According to r2SCAN+rVV10, rock salt Zn0.67Mg0.33O with Se on 8.33% of the anion sites (stress-free, one quasi-random Zn32Mg16O44Se4 cell) has a mean q_B(Zn) of 1.26 e, a mean q_B(Mg) of 1.75 e, a mean q_B(O) of -1.47 e and a mean q_B(Se) of -0.93 e. According to r2SCAN+rVV10, scandium-doped wurtzite ZnO (8.33% of the cation sites) with 4.17% compensating cation vacancies (unstressed, disorder represented by a single Zn42Sc4O48 quasirandom cell) has a mean q_B(Zn) of 1.29 e, a mean q_B(Sc) of 2.04 e and a mean q_B(O) of -1.30 e.